Simulation summary

HSE06 run on barium magnesium oxide (BaMg₂O₃) in #164 finished: calculated lowest direct bandgap = 3.13 eV, calculated band gap including spin-orbit coupling = 2.79 eV
an index that was given by hand run on Hf2ZrPb in Cmcm, gap: HSE06 (remark: with an index that was given by hand) finished: mask-induced best-focus difference between two pitches = 11.4 nm, layer thickness d (OD = 3, λ = 193 nm) = 53 nm, image contrast of the mask's dense lines = 92.6 %, n (film, λ = 193 nm) = 1.20, extinction coefficient κ of the film at a wavelength of 193 nm = 2.10
AMSET without the carriers' screening of phonons (r²SCAN's bands fitted to HSE06's, with spin-orbit coupling) run on chalcopyrite MgSnP₂ finished: relative contribution of polar optical phonons to electron scattering in the pure crystal at 900 K = 92 %, ratio of the maximum n-type power factor along the best axis to the worst-axis power factor at the same carrier concentration (AMSET, 900 K) = 1.8, AMSET-calculated best-axis power factor (PF) at 900 K, maximized over electron concentration = 44.9 μW/(cm K²), electron conductivity σ_n at 900 K (10¹⁹ electrons/cm³, AMSET) = 83 S/cm, electron mobility at n = 10¹⁹ cm⁻³ and 900 K (AMSET) = 52 cm²/Vs
AMSET without the carriers' screening of phonons (r²SCAN's bands fitted to HSE06's, with spin-orbit coupling) run on BaLaCuS3 in Pnma finished: electron mobility at 600 K (AMSET) = 8 cm²/Vs, AMSET-calculated power factor (PF) at 600 K, maximised over electron concentration = 3.4 μW/(cm K²), thermoelectric power from AMSET for 10¹⁹ electrons/cm³ at 600 K = -355 μV/K, peak dimensionless figure of merit for electron carriers at 600 K with an assumed phonon thermal conductivity κ_ph = 0.17, AMSET-calculated n-type mobility at 600 K along the axis with the second-highest mobility = 6 cm²/Vs, electron POP scattering rate at 600 K (undoped crystal) = 309.8 per ps
r²SCAN+rVV10 run on hafnium titanium telluride (HfTi₄Te₁₀) in #164 finished: crystal density = 6.52 g/cm3, E_hull (compound itself excluded from the hull) = 6 meV per atom, E_coh = 4.28 eV atom⁻¹, electronic DOS g(E_F) = 0.38 per eV per atom
r2SCAN run on La2Cd6Sn3 in P-62m finished: crystal density = 7.60 g/cm3, E_hull (compound itself excluded from the hull) = 21 meV per atom, E_coh = 2.59 eV atom⁻¹, electronic DOS g(E_F) = 0.14 per eV per atom
r²SCAN, for one domain at 0 K run on LaZrSbO₆ in #149 finished: magnitude of the longitudinal piezoelectric coefficient d_33 along c = 0.0 pC/N
r²SCAN, without spin-orbit coupling, over all directions run on indium sulfide (InS) in #58 finished: electron effective mass = 0.39 m0; vs observed: electron mass 0.4 m_e (orthorhombic)
r2SCAN run on Ga8BiAs7 in F-43m finished: max. principal κ_L (300 K, BTE, r2SCAN) = 18.41 W/m·K, lattice thermal conductivity enhancement on isotopic purification at room temperature (r2SCAN) = 1.32 %
Boltzmann equation in r²SCAN+rVV10, with Se's mass set to 127.6 run on AgZnInSe3 in Cm, temperature: 300, mass of: Se, mass: 127.6 finished: coherence fraction κ_C/(κ_P + κ_C) at room temperature from r2SCAN BTE calculations with one element's mass modified = 6.58 %, 4-phonon to total scattering rate ratio τ_4ph⁻¹/τ_tot⁻¹ for heat-carrying modes with one element's mass rescaled (phonon BTE, r2SCAN, 300 K) = 37.5 %, κ-weighted median phonon MFP at room temperature with mass substitution on one element (Boltzmann transport, r2SCAN meta-GGA) = 14.4 nm, a-axis lattice thermal conductivity κ_lat at room temperature with mass substitution on one element (r2SCAN, phonon BTE) = 1.30 W/m·K, b-axis lattice thermal conductivity at room temperature (BTE, r2SCAN) with the atomic mass of one element changed = 1.66 W/m·K, lattice thermal conductivity along the c axis at room temperature (BTE, r2SCAN, one element's mass modified) = 1.16 W/m·K
r²SCAN+U run on copper niobium oxide (Cu₃Nb₂O₈) in #2 finished: ΔH_f = -2.0 eV atom⁻¹
r2SCAN run on ZnAlBS4 in I-4 finished: max. principal κ_L (300 K, BTE, r2SCAN) = 16.46 W/m·K